Crystal, Symmetry, System, Functional, Remark, Result
SrZnCdF₆ (strontium zinc cadmium fluoride), P312, "biaxially strained by +2% in the (0001) plane, cell otherwise fixed", AM05, -, strain energy 6.297 meV/atom; mean biaxial stress (tension positive) 3.067 GPa
MgAg₂SnS₄ (magnesium silver tin sulfide), P4̄2m, -, PET-OMAD-S (machine-learned potential), -, stiffness matrix element C44 25.26 GPa; isotropic Poisson ratio (VRH) 0.357; polycrystalline longitudinal sound velocity 4.336 km s⁻¹; shear sound speed (polycrystalline) 2.046 km s⁻¹; Debye temperature (elastic) 240.4 K
MnBiSbO₆, P312, -, r2SCAN+SOC, doubtful: the cell and its end members may not have kept one structure, mixing energy relative to MnSb₂O₆ and MnBi₂O₆ in the P3̄1m structure 18.59 meV/atom
CaYAu₂Ge₂ (calcium yttrium gold germanide), P3̄m1, -, HSEsol, -, bulk modulus 78 GPa
Ni-Al compound Ni₅Al₃, Cmmm, "(010) biaxial strain, ε = +3%", LDA, -, lowest Γ-point phonon frequency excluding acoustic modes (imaginary reported as negative) 111.5 cm⁻¹
Cu-In-Bi compound CuInBi, P6₃mc, -, PET-OMat-S (machine-learned potential), -, formation energy from the elements 0.1 eV atom⁻¹
Cd3Hg3S2Se4, P3m1, -, PBEsol, -, lowest Γ-point phonon frequency excluding acoustic modes (imaginary reported as negative) 17.18 cm⁻¹
Ta2NbTiS8, Pmm2, -, LDA, -, N(E) within ~0.4 eV of EF 0.641 states/eV per atom; maximum atom-resolved spin moment 0.000 Bohr magnetons
Pd-Cu-Zn compound Pd₂CuZn, P4mm, -, PET-MAD-S 1.6 (machine-learned potential), doubtful: it relaxed to a cell whose proportions differ from the given one's by over 8%, average volume per atom 14 Å³ per atom
CsCaN₃O₆, R3, -, r2SCAN0+SOC, -, average volume per atom 15 Å³ per atom
Pb₃GeSn₂, P3m1, -, PET-OMat-S (machine-learned potential), -, lowest Γ-point phonon frequency excluding acoustic modes (imaginary reported as negative) 16.47 cm⁻¹
Ti₂ZrVGe₂ (titanium zirconium vanadium germanide), P4̄m2, "(001) biaxial strain, ε = -0.5%", HSE06, -, calculated bandgap energy 0.0 eV
GaAl₂PSb₂, P3m1, "(0001) biaxial strain, ε = +2.4%", HSE06, -, calculated smallest valence-to-conduction band gap at the same k-point 0.181 eV
L12 Pd₃Sn, -, "(111) biaxial strain, ε = +0.75%", LDA, -, lowest Γ-point phonon frequency excluding acoustic modes (imaginary reported as negative) 111.8 cm⁻¹
In₂AlN₃ (indium aluminum nitride), I4̄m2, "biaxially strained by +1.5% in the (001) plane, cell otherwise fixed", PET-OMat-S (machine-learned potential), -, strain energy 5.854 meV/atom; mean biaxial stress (tension positive) 4.318 GPa
PbGe₂Si₇, R3m, -, PBEsol, -, N(E) within ~0.2 eV of EF 0.122 states/eV per atom; Hill shear modulus 42.11 GPa; Young's modulus (Voigt–Reuss–Hill average) 106.6 GPa; stiffness matrix element C11 137.2 GPa; stiffness matrix element C12 51.17 GPa; stiffness matrix element C13 39.57 GPa
Cs₂AgAuTe₂ (cesium silver gold telluride), P6̄m2, -, r2SCAN, -, average volume per atom 37 Å³ per atom
WRu₃N₄ (tungsten ruthenium nitride), P3m1, -, PBEsol, -, average volume per atom 11 Å³ per atom
Mn-Fe-Co-Ni compound MnFeCo₂Ni₈, Fmm2, -, MEAM (force field), -, Hill shear modulus 81.24 GPa; Young's modulus (Voigt–Reuss–Hill average) 213.2 GPa; maximum zone-centre vibrational frequency of the computational cell 310.8 cm⁻¹; mixing energy relative to FeCoNi₄ and MnCoNi₄ in the Pmm2 structure 5.406 meV/atom; isotropic Poisson ratio (VRH) 0.312; polycrystalline longitudinal sound velocity 5.866 km s⁻¹
CaCu₂O₄ (calcium copper oxide), I4₁/a, -, PBEsol, -, lowest Γ-point phonon frequency excluding acoustic modes (imaginary reported as negative) 164.5 cm⁻¹; average lattice thermal conductivity at 300 K 14.13 W/(m K); κ_lat ⊥ c at 300 K 12.92 W/(m K); c-axis phonon thermal conductivity κph at T = 300 K 16.55 W/(m K); average lattice thermal conductivity of the isotopically pure crystal at 300 K 14.28 W/(m K)
Ca-Pt compound Ca₄Pt, Pm3̄m, keeping the Ca₄Ni lattice, HISS, without LO-TO splitting, highest-frequency Γ mode without LO–TO splitting 224 cm⁻¹
La2CoNiO6, R-3, -, PBEsol, doubtful, average volume per atom 11 Å³ per atom
B19 VPt, Pmma, -, r2SCAN, -, lowest Γ-point phonon frequency excluding acoustic modes (imaginary reported as negative) 73.87 cm⁻¹
CsRbAsBr5, Imm2, -, PET-OMat-S (machine-learned potential), -, Hill shear modulus 4.25 GPa; Young's modulus (Voigt–Reuss–Hill average) 10.85 GPa; maximum zone-centre vibrational frequency of the computational cell 260.9 cm⁻¹; mixing energy relative to Cs₂AsBr₅ and Rb₂AsBr₅ in the I4mm structure 2.088 meV/atom; isotropic Poisson ratio (VRH) 0.276; polycrystalline longitudinal sound velocity 1.987 km s⁻¹